* wurtzite ZnO (P63mc), Ir on Zn's site, net spin 2 μB at charge +1 and 3 μB at charge 0: HSE06 hybrid DFT (remark: a lower electronic state was found; one vibration describes it poorly; such values missed their lab check) Huang–Rhys S of the final charge state +1 after a vertical transition at the geometry of charge state 0 40, ħω_eff, charge state q = +1, along the +1/0 configuration coordinate 35 meV, ħω_eff, charge state q = 0, along the +1/0 configuration coordinate 32 meV, emission bandwidth at 0 K for hole capture by a center of charge 0 0.31 eV
* GaN, Ca<sub>Ga</sub>-P<sub>N</sub> complex, net magnetization 0 μB (q = +1), 1 μB (q = 0), metastable geometry for q = 0: HISS (remark: a lower electronic state was found; one vibration describes it poorly; such values missed their lab check) Huang–Rhys S of the final charge state +1 after a vertical transition at the geometry of charge state 0 39, ħω_eff, charge state q = +1, along the +1/0 configuration coordinate 50 meV, Huang–Rhys S of the final charge state 0 after a vertical transition at the geometry of charge state +1 69, ħω_eff, charge state q = 0, along the +1/0 configuration coordinate 35 meV
* alpha-quartz SiO2 (P3221), Zr on Si's site next to a vacancy of O, net spin 0 μB at charge +2 and 1 μB at charge +1, in a metastable form at charge +2: DD-r2SCAN (remark: one charge is never the lowest (negative U); one vibration describes it poorly; such values missed their lab check) Huang–Rhys S of the final charge state +2 after a vertical transition at the geometry of charge state +1 68, ħω_eff, charge state q = +2, along the +2/+1 configuration coordinate 55 meV, Huang–Rhys S of the final charge state +1 after a vertical transition at the geometry of charge state +2 40, ħω_eff, charge state q = +1, along the +2/+1 configuration coordinate 31 meV, 0 K emission peak width (FWHM) for capture of a CBM electron by the +2 charge state 0.49 eV, emission bandwidth at 0 K for hole capture by a center of charge +1 0.65 eV
* diamond cubic Si (Fd-3m), interstitial N next to interstitial O, net spin 0 μB at charge +1 and 1 μB at charge 0: HSE06 hybrid DFT (remark: one charge is never the lowest (negative U); one vibration describes it poorly; from an extrapolated curve; such values missed their lab check) Huang–Rhys S of the final charge state 0 after a vertical transition at the geometry of charge state +1 14
* ferroelectric orthorhombic HfO<sub>2</sub>, C<sub>O</sub> center, 3-coordinate O site, mean O–Hf bond length 2.10 Å, spin-only moments 0 μB (charge 0) and 1 μB (charge -1), charge -1 in a higher-lying local minimum: HSE06 hybrid DFT (remark: a lower electronic state was found; one vibration describes it poorly; such values missed their lab check) Huang–Rhys S of the final charge state 0 after a vertical transition at the geometry of charge state -1 25, ħω_eff, charge state q = 0, along the 0/-1 configuration coordinate 48 meV, ħω_eff, charge state q = -1, along the 0/-1 configuration coordinate 33 meV, emission bandwidth at 0 K for hole capture by a center of charge -1 0.39 eV
* hexagonal La<sub>2</sub>O<sub>3</sub>, Cr<sub>La</sub> center, overall spin moment 5 μB when the defect charge is -2, 4 μB when it is -3: r2SCAN meta-GGA (remark: one charge is never the lowest (negative U); the spin is unsure; it has rearranged away from the named sites; one vibration describes it poorly; from an extrapolated curve; such values missed their lab check) Huang–Rhys S of the final charge state -3 after a vertical transition at the geometry of charge state -2 48
* cubic Sc<sub>2</sub>O<sub>3</sub> (Ia-3), V<sub>Sc</sub> center, 6-coordinate Sc site, mean Sc–O bond length 2.12 Å, spin-only moments 0 μB (charge -1) and 1 μB (charge -2), charge -2 in a higher-lying local minimum: DD-r2SCAN (remark: one charge is never the lowest (negative U); a lower electronic state was found; one vibration describes it poorly; such values missed their lab check) Huang–Rhys S of the final charge state -1 after a vertical transition at the geometry of charge state -2 26, ħω_eff, charge state q = -1, along the -1/-2 configuration coordinate 111 meV, Huang–Rhys S of the final charge state -2 after a vertical transition at the geometry of charge state -1 91, ħω_eff, charge state q = -2, along the -1/-2 configuration coordinate 46 meV
* ZrSiO<sub>4</sub> (I4<sub>1</sub>/amd), N<sub>O</sub> center, overall spin moment 1 μB when the defect charge is +4, 2 μB when it is +3: HISS (remark: it has rearranged away from the named sites; the same atoms are lower as another defect; one charge is never the lowest (negative U); one vibration describes it poorly; such values missed their lab check) Huang–Rhys S of the final charge state +4 after a vertical transition at the geometry of charge state +3 67, ħω_eff, charge state q = +4, along the +4/+3 configuration coordinate 67 meV, Huang–Rhys S of the final charge state +3 after a vertical transition at the geometry of charge state +4 6.5, ħω_eff, charge state q = +3, along the +4/+3 configuration coordinate 58 meV, 0 K emission peak width (FWHM) for capture of a CBM electron by the +4 charge state 0.42 eV
* β-Ga<sub>2</sub>O<sub>3</sub> (C2/m), S<sub>O</sub>-V<sub>Ga</sub> complex, Ga site with 4 O neighbours at a mean 1.84 Å and O site with 3 Ga neighbours at a mean 1.91 Å, magnetic moment 0 μ_B at q = -1 and 1 μ_B at q = -2, metastable configuration at q = -1: HISS (remark: the same atoms are lower as another defect; a lower electronic state was found; one charge is never the lowest (negative U); one vibration describes it poorly; from an extrapolated curve; such values missed their lab check) Huang–Rhys S of the final charge state -2 after a vertical transition at the geometry of charge state -1 88
* alpha-BeO, F<sub>O</sub> center, net magnetization 1 μB (q = -2), 0 μB (q = -3), metastable geometry for q = -2: HISS (remark: it has rearranged away from the named sites; one charge is never the lowest (negative U); one vibration describes it poorly; such values missed their lab check) Huang–Rhys S of the final charge state -2 after a vertical transition at the geometry of charge state -3 45, ħω_eff, charge state q = -2, along the -2/-3 configuration coordinate 49 meV, Huang–Rhys S of the final charge state -3 after a vertical transition at the geometry of charge state -2 40, ħω_eff, charge state q = -3, along the -2/-3 configuration coordinate 50 meV, emission bandwidth at 0 K for hole capture by a center of charge -3 0.65 eV
* GaAs, Se<sub>As</sub>-V<sub>As</sub> complex, overall spin moment 1 μB when the defect charge is +1, 0 μB when it is 0: HISS (remark: one charge is never the lowest (negative U); one vibration describes it poorly; from an extrapolated curve; such values missed their lab check) Huang–Rhys S of the final charge state +1 after a vertical transition at the geometry of charge state 0 67
* monoclinic ZrO<sub>2</sub>, N<sub>O</sub> center, 3-coordinate O site, mean O–Zr bond length 2.09 Å, spin-only moments 0 μB (charge +3) and 1 μB (charge +2), charge +2 in a higher-lying local minimum: DD-r2SCAN (remark: one charge is never the lowest (negative U); the spin is unsure; a lower electronic state was found; one vibration describes it poorly; such values missed their lab check) Huang–Rhys S of the final charge state +3 after a vertical transition at the geometry of charge state +2 27, ħω_eff, charge state q = +3, along the +3/+2 configuration coordinate 71 meV, Huang–Rhys S of the final charge state +2 after a vertical transition at the geometry of charge state +3 100, ħω_eff, charge state q = +2, along the +3/+2 configuration coordinate 35 meV
* hexagonal BN, N<sub>B</sub> center, overall spin moment 0 μB when the defect charge is 0, 1 μB when it is -1: DD-r2SCAN (remark: a lower electronic state was found; the same atoms are lower as another defect; one vibration describes it poorly; from an extrapolated curve; such values missed their lab check) Huang–Rhys S of the final charge state -1 after a vertical transition at the geometry of charge state 0 74
* sapphire (Al<sub>2</sub>O<sub>3</sub>), W<sub>i</sub> center, overall spin moment 0 μB when the defect charge is 0, 1 μB when it is -1: r2SCAN meta-GGA (remark: a lower electronic state was found; one charge is never the lowest (negative U); one vibration describes it poorly; from an extrapolated curve; such values missed their lab check) Huang–Rhys S of the final charge state -1 after a vertical transition at the geometry of charge state 0 43
* AlN, Al<sub>N</sub> center, overall spin moment 0 μB when the defect charge is +4, 1 μB when it is +3: r2SCAN meta-GGA (remark: the same atoms are lower as another defect; one charge is never the lowest (negative U); an unsure charge correction; one vibration describes it poorly; such values missed their lab check) Huang–Rhys S of the final charge state +4 after a vertical transition at the geometry of charge state +3 41, ħω_eff, charge state q = +4, along the +4/+3 configuration coordinate 31 meV, Huang–Rhys S of the final charge state +3 after a vertical transition at the geometry of charge state +4 42, ħω_eff, charge state q = +3, along the +4/+3 configuration coordinate 23 meV, 0 K emission peak width (FWHM) for capture of a CBM electron by the +4 charge state 0.42 eV